Computed values

CuGe2P3 in Cc (temperature: 300) was studied in r2SCAN+rVV10, where its κL along c at 300 K (r2SCAN-BTE) equals 39.26 W/m·K and its isotope effect P = κ_pure/κ_nat − 1 on the lattice thermal conductivity at 300 K in vdW-corrected r2SCAN equals 8.6 %. As measured, CuGe2P3 (phase not stated) has a thermal conductivity of 3.76 W/(m K) (300 K).